W2NbTaSeS7 (space group Pm)
functional: PET-OMat-S (machine-learned potential)
remark: doubtful: it includes the strain energy of another functional's geometry
ΔH_mix relative to TaNbW2Se8 (Pmm2) and TaNbW2S8 (Pmm2): -3.555 meV atom⁻¹

TaNbW2Se3S5 (space group Pm)
functional: rev-vdW-DF2
remark: doubtful: it includes the strain energy of another functional's geometry
ΔH_mix relative to TaNbW2Se8 (Pmm2) and TaNbW2S8 (Pmm2): -2.688 meV atom⁻¹